Computed values

We ran TASK on an In vacancy near the interface of pseudomorphic In0.5Ga0.5As on InP(001) (0.8 Å into the InP from interface 1, at a site bonded to 2 As + 2 P) (remark: one site in one model; a metastable level in HSE06; the defect moves or rebonds away from this site; a broken-symmetry spin state; the same calculation in HSE06 missed its lab check) and found that its transition level above valence band of In0.5Ga0.5As (0/-1) is 0.23 eV.
When interstitial H near the interface of Al2O3 on cation-terminated In0.5Ga0.5As(001) (0.1 Å into the amorphous Al2O3 from interface 1, the upper cation-terminated (001) face of In0.5Ga0.5As against Al2O3, bonded to 1 O at charge +1, bonded to 1 O at charge -1) is calculated with TASK (remark: one site in one model; one charge is only metastable; the H stays a proton, with its electrons on the stack's own atoms; the same calculation in HSE06 missed its lab check), the transition level above valence band of In0.5Ga0.5As (0/-1) is 0.84 eV.